DFT results

The (110) surface of Al2 Cu2 Se1 Te3 in C2, #5 (Cu-terminated, with Te beneath, from the bulk band edges) was studied in HSE06 hybrid DFT, where its valence band maximum below the vacuum level equals 5.4 eV.

Within r²SCAN+rVV10, the (101) surface of stannite Cu2CdGeTe4 (terminated by half a plane of Cd, with Te beneath, from the bulk band edges) is found to have a valence band maximum below the vacuum level of 4.8 eV.

Within r2SCAN meta-GGA, the (010) surface of gold vanadium sulfide AuV2S4 in Imm2, #44 (Au-terminated, with 2 S beneath, from the bulk band edges) is found to have a valence band maximum below the vacuum level of 4.8 eV.

The (10-10) surface of barium cadmium tantalate (Ba3CdTa2O9) in P-3m1, #164 (terminated by half a plane of BaCdO, with 2 O beneath, from the bulk band edges) was studied in HSE06 hybrid DFT, where its valence band maximum below the vacuum level equals 5.8 eV.

Within HSE06 hybrid DFT, the (110) surface of C8H16Mn3N6O16 in P-1, #2 (terminated by half a plane of H, with half a plane of H and OH beneath, from the bulk band edges) is found to have a valence band maximum below the vacuum level of 5.8 eV.

The (001) surface of magnesium zinc oxide MgZn7O8 in Cm, #8 (Zn2O2-terminated, with Zn2O2 and Zn2O2 beneath, from the bulk band edges) was studied in HSE06 hybrid DFT, where its valence band maximum below the vacuum level equals 7.1 eV.

Within HSE06 hybrid DFT, the (001) surface of potassium tantalum sulfide K3Ta2S11 in C2/c, #15 (terminated by KS (out of KS2), with S (out of KS2), K, 2 S, KS, Ta2S2, 2 S, 4 S, 2 S, Ta2S2, KS, 2 S, K, KS2, KS2 and K beneath, from the bulk band edges) is found to have a valence band maximum below the vacuum level of 5.3 eV.

Within HSE06 hybrid DFT, the (110) surface of magnesium iron oxide Mg3Fe2O7 in Cmc21, #36 (O-terminated, with Mg and O beneath, from the bulk band edges) is found to have a valence band maximum below the vacuum level of 6.8 eV.

The (001) surface of Ca2ZrSi4O12 in P21/m (ending in O over 2 O, from the bulk band edges) was studied in r2SCAN meta-GGA, where its valence band maximum below the vacuum level equals 7.1 eV.

Within HSE06 hybrid DFT, the (110) surface of Mg3CdO4 in Pmn21 (ending in CdO over MgO, from the bulk band edges) is found to have a valence band maximum below the vacuum level of 6.6 eV.

The (01-12) surface of delafossite SmCuO2 (O-terminated, with SmCu beneath, from the bulk band edges) was studied in HSE06 hybrid DFT (remark: 4f levels left out), where its valence band maximum below the vacuum level equals 5.4 eV.

Within r²SCAN+U, the (100) surface of calcium nickel cobalt fluoride CaNiCoF6 in P42nm, #102 (terminated by 2 F, with F beneath, from the bulk band edges) is found to have a valence band maximum below the vacuum level of 7.7 eV.